First-principles data

revTPSS predicts that the (100) surface of alpha-cristobalite SiO2 (P41212) (7.6 Å film) has an electron affinity of 2.14 eV. In the lab, SiO2 (phase not stated) shows an electron affinity of 0.9 eV.
DFT (PBEsol) gives rutile vanadium dioxide (P42/mnm, #136) a lattice constant a of 4.540 Å, a lattice constant c of 2.806 Å, a density of 4.763 g/cm³, a mean distance to the nearest neighbour of 1.907 Å and a shortest distance between two atoms of 1.907 Å. In the lab, it shows a = 4.53, c = 2.869 Å (rutile, tetragonal high-temperature phase) and a density of 4.65 g/cm³ (C4 (rutile type)).
DFT (PBE) predicts that ordered Zn0.5Cd0.5S0.5Se0.375Te0.125 (Pm, #6) has a formation energy of -0.64 eV per atom.
r²SCAN+D3(BJ)-ATM predicts that ordered SnSe1.25S0.75 (Cm, #8) (remark: doubtful) has an electron effective mass of 0.45 electron masses.
r²SCAN+D3(BJ) predicts that ordered SnS1.5Se0.5 (P21/m, #11) has a mean spacing of the layers of 6.055 Å.
DFT (PBE) gives the point defect Al_Zn (site 1 of 5) in ordered ZnSe0.4Te0.6 (Cm, #8) (1 in 15) a substitution energy of 1.04 eV.
HSEsol predicts that the (110) face of rock salt aluminum nitride (8.6 Å film) has a calculated band gap of 2.19 eV. In experiments on bulk AlN (wurtzite, P63mc), the band gap is 6.2 eV (298 K).
DFT (PBEsol) gives the (100) surface of TiVO4 (Pmn21) (7.4 Å film) a magnetic moment of 0.17 μB per atom.